First-principles data

| compound | space group | case | method | remark | result |
|---|---|---|---|---|---|
| aluminum nitride | - | oxygen-zirconium pair (O(N)–Zr(Al)), charge -1, spin 1/2, about Cs symmetry, nucleus: N with 4 Al at 1.89 to 1.92 Å, 3.51 Å from the atom with the most spin, mean of 2 alike | PBEsol on HSE06 geometries | - | isotropic hyperfine parameter A_iso of ¹⁴N 8.59 MHz; ¹⁴N anisotropic hyperfine constant b (A∥ = a + 2b) 0.65 MHz; quadrupolar coupling constant C_Q for nitrogen-14 0.24 MHz; spin-up minus spin-down electron count in the atom's Voronoi cell 0.024 electrons |
| gallium nitride | - | boron-beryllium pair (B(Ga)–Be(Ga)), charge 0, spin 1/2, about Cs symmetry, nucleus: N with 1 B at 1.67 Å and 3 Ga at 1.98 to 2.00 Å, 2.51 Å from the atom with the most spin | r2SCAN on HSE06 geometries | in a test radical the isotropic part was over 25% off the all-electron value | isotropic hyperfine parameter A_iso of ¹⁴N 18.8 MHz; ¹⁴N anisotropic hyperfine constant b (A∥ = a + 2b) 4.96 MHz |
| h-BN | P63/mmc | Be on B's site next to C on B's site, at the measured lattice, charge -1, spin 1/2, about Cs symmetry, nucleus: N with 1 C at 1.36 Å, 1 B at 1.41 Å and 1 Be at 1.56 Å, 1.36 Å from the atom with the most spin | DD-PBE0 on HSE06 geometries | - | isotropic hyperfine parameter A_iso of ¹⁴N -7.10 MHz; ¹⁴N anisotropic hyperfine constant b (A∥ = a + 2b) 1.51 MHz; quadrupolar coupling constant C_Q for nitrogen-14 -2.70 MHz; spin-up minus spin-down electron count in the atom's Voronoi cell 0.034 electrons |